formula & symmetry & system & experiment & functional & remark & result \\
\hline
NbBiCl & P3m1 & - & - & PBE+D3(BJ) & - & density 8.250 g/cm3; mean nearest-neighbour (NN) spacing 2.693 Å; unit-cell parameter a 3.235 Å; cell parameter along the c axis 7.493 Å; ⟨dNN⟩ (Bi site, 3-fold coordination) 3.059 Å \\
zinc-blende SiGe & F-43m & at 4 GPa & - & PET-OMat-S (machine-learned potential) & - & isotropic shear modulus μ (Hill approximation) 54.09 GPa; Young's modulus E in the Hill approximation 134.8 GPa; elastic modulus C11 140.5 GPa; elastic modulus C12 62.66 GPa; elastic modulus C44 67.42 GPa \\
ZrHf3Si4 & Pm & -1.2% biaxial strain in the (001) plane & - & PBE & - & unit-cell parameter a 5.207 Å; unit-cell parameter b 3.753 Å; cell parameter along the c axis 7.008 Å; density 8.960 g/cm3; mean nearest-neighbour (NN) spacing 2.575 Å; shortest Zr nearest-neighbour distance 2.698 Å \\
trigonal Na11Li3Co2O9 & P3 & - & - & r2SCAN & - & magnetic moment 0.24 Bohr magnetons per atom \\
orthorhombic Ta2CSi & Pmc2_1 & - & - & PET-OMAD-S (machine-learned potential) & doubtful: it relaxed to a cell whose proportions differ from the given one's by over 8%; without LO-TO splitting & highest optical phonon frequency at Γ 682 cm^-1 \\
trigonal CaZnO2 & P3m1 & -1.5% biaxial strain in the (11-20) plane & - & MACE-MPA-0 (machine-learned potential) & - & E_strained − E_unstrained 1.870 meV/atom; average of the two in-plane principal stresses (tension taken as positive) -1.255 GPa \\
tetragonal Fe3Co2 & I4/mmm & - & - & PET-OMat-S (machine-learned potential) & - & isotropic shear modulus μ (Hill approximation) 86.88 GPa; Young's modulus E in the Hill approximation 224.0 GPa; elastic modulus C11 251.3 GPa; elastic modulus C12 144.1 GPa; elastic modulus C13 139.2 GPa; elastic modulus C33 244.8 GPa \\
HfNiGe & F-43m & -1% biaxial strain in the (001) plane & - & GW (G0W0@PBE) & - & calculated band gap 1.15 eV \\
Ni3In2 & R-3m & - & - & PET-OMat-S (machine-learned potential) & - & isotropic shear modulus μ (Hill approximation) 47.38 GPa; Young's modulus E in the Hill approximation 124.0 GPa; elastic modulus C11 185.8 GPa; elastic modulus C12 87.76 GPa; elastic modulus C13 56.94 GPa; elastic modulus C33 199.3 GPa \\
W3VS2Se6 & P3m1 & - & - & PBE+D3(BJ) & - & formation enthalpy -0.69 eV atom⁻¹ \\
orthorhombic NbWV2O8 & Cmm2 & -2.4% biaxial strain in the (100) plane & - & PBE & - & magnetic moment 0.19 Bohr magnetons per atom \\
orthorhombic YBa2Cu3O7 & Pmmm & +2% uniaxial strain along [100] & - & PBEsol & - & E_strained − E_unstrained 1.976 meV/atom; σ (uniaxial, tension positive) 2.783 GPa \\
rock-salt GaAs & - & - & GaAs (zincblende, F-43m): bulk modulus = 74.8 GPa & LDA & - & bulk modulus B 91 GPa \\
cubic AuSn3 & Fm-3m & - & - & PBE+D3(BJ) & - & electronic DOS in a window of about ±0.2 eV centered on the Fermi energy 0.465 states/eV per atom \\
LiV2O4 & P21/m & -1.5% uniaxial strain along [001] & - & PBEsol & - & magnetic moment 0.42 Bohr magnetons per atom \\
hexagonal YAlN2 & P-6m2 & - & - & PBE & - & V/N 14.2 Å³ per atom \\